* Sn3AsTe2 (C2/m), (001) surface, 19.7 Å slab: DFT-HSE06 (remark: doubtful: it includes the strain energy of another functional's geometry) surface energy per unit area 0.2 J m-2